First-principles data

formula	symmetry	system	theory	result
tetragonal Li2MnGeSe4	I-42m	120° spin spiral	GGA-PBEsol	maximum site-projected spin moment 4.038 Bohr magnetons; energy difference ΔE with respect to the FM-initialised solution -17.59 meV per Mn atom
NiAlCl6	C2/m	+3% biaxial strain in the (100) plane	HSEsol	maximum site-projected spin moment 0.975 Bohr magnetons
trigonal TiMnTe4	P-3m1	+3% equibiaxial strain in (0001), other strain components zero	HSE	maximum site-projected spin moment 3.890 Bohr magnetons
trigonal NaLiCuF6	P312	-	HSE	maximum site-projected spin moment 0.675 Bohr magnetons